DFT results

## surface-bound acetylacetonato ligands on Al-terminated Ni$_2$Al$_3$ (10$\bar{1}$1), 1.93 nm² cell, acac: acetylacetonate
r²SCAN+rVV10//rev-vdW-DF2 results
remark: not checked against measurements
adlayer formation energy per adsorbate at 0.5 nm⁻², from CH$_4$(g), H$_2$O(g) and H$_2$(g): 2.55 eV
adlayer formation energy per adsorbate at 1.0 nm⁻², from CH$_4$(g), H$_2$O(g) and H$_2$(g): 2.50 eV
adlayer formation energy per adsorbate at 1.6 nm⁻², from CH$_4$(g), H$_2$O(g) and H$_2$(g): 2.52 eV
adlayer formation energy per adsorbate at 2.1 nm⁻², from CH$_4$(g), H$_2$O(g) and H$_2$(g): 2.50 eV
adlayer formation energy per adsorbate at 2.6 nm⁻², from CH$_4$(g), H$_2$O(g) and H$_2$(g): 2.77 eV
adlayer formation energy per adsorbate at 3.1 nm⁻², from CH$_4$(g), H$_2$O(g) and H$_2$(g): 2.94 eV

## atomic P adlayer on Al/Ru-terminated RuAl(110), simulation cell of 1.01 nm² in the surface plane
optB88-vdW//rev-vdW-DF2 results
remark: not checked against measurements; at best metastable in rev-vdW-DF2; a forced packing, past saturation
adsorbate formation energy averaged over the layer, 17.8 nm⁻², with chemical potentials set by PH$_3$(g) and H$_2$(g): -0.57 eV

## NH$_2$* on Al/Cu-terminated η2-CuAl(001) (b < c < a), simulation cell of 1.23 nm² in the surface plane
RPBE//rev-vdW-DF2 results
remark: not checked against measurements; the surface itself rearranges
adsorbate formation energy averaged over the layer, 4.1 nm⁻², with chemical potentials set by NH$_3$(g) and H$_2$(g): -0.58 eV
adsorbate formation energy averaged over the layer, 5.7 nm⁻², with chemical potentials set by NH$_3$(g) and H$_2$(g): -0.49 eV
adsorbate formation energy averaged over the layer, 8.1 nm⁻², with chemical potentials set by NH$_3$(g) and H$_2$(g): -0.36 eV

## an adlayer of CH3O on Al/Cu-terminated θ-CuAl2(101), 1.41 nm² cell
RPBE//rev-vdW-DF2 results
remark: not checked against measurements; lies above a mixture of thinner and denser layers in rev-vdW-DF2
adlayer formation energy per adsorbate at 2.8 nm⁻², from CH$_4$(g), H$_2$O(g) and H$_2$(g): 0.51 eV

## iridium (100) surface with adsorbed BH, simulation cell of 1.19 nm² in the surface plane
optB88-vdW//rev-vdW-DF2 results
adsorbate formation energy averaged over the layer, 14.3 nm⁻², with chemical potentials set by BH$_3$(g) and H$_2$(g): -2.07 eV
adsorbate formation energy averaged over the layer, 15.9 nm⁻², with chemical potentials set by BH$_3$(g) and H$_2$(g): -1.96 eV
adsorbate formation energy averaged over the layer, 21.0 nm⁻², with chemical potentials set by BH$_3$(g) and H$_2$(g): -1.59 eV

## an adlayer of CH3O on Si/Ti-terminated Ti5Si3(0001), 1.44 nm² cell
optB88-vdW//rev-vdW-DF2 results
remark: not checked against measurements; the surface itself rearranges; the program warned about an electronic state
adlayer formation energy per adsorbate at 9.7 nm⁻², from CH$_4$(g), H$_2$O(g) and H$_2$(g): -0.19 eV

## an adlayer of PtCp on Pt(111), 1.69 nm² cell
rev-vdW-DF2 results
remark: not checked against measurements; at best metastable in rev-vdW-DF2; a forced packing, past saturation
E$_{form}$ per adsorbate (mean, 5.9 nm⁻², reference states Pt(s), CH$_4$(g), H$_2$(g)): 6.21 eV